{"formula": "BN", "sg": "F-43m", "case": "Cu on B's site, charge 0, spin 1, about C2v symmetry, nucleus: N with 3 B at 1.53 to 1.54 Å and 1 Cu at 1.82 Å, 1.82 Å from the atom with the most spin, mean of 2 alike", "xc": "r2SCAN on HSE06 geometries", "¹⁴N quadrupole coupling constant e²qQ/h [MHz]": 0.67, "local spin population from Voronoi analysis [electrons]": 0.302}
{"formula": "wurtzite AlN", "sg": "P6₃mc, no. 186", "case": "Hf substitutional on Al neighboring a Hf substitutional on Al, charge -1, spin 1/2, about Cs symmetry, nucleus: N with 2 Al at 1.77 to 1.83 Å and 2 Hf at 2.09 Å, 2.09 Å from the atom with the most spin", "xc": "PBEsol on HSE06 geometries", "remark": "the sign means little, as η is near 1", "¹⁴N quadrupole coupling constant e²qQ/h [MHz]": -0.70}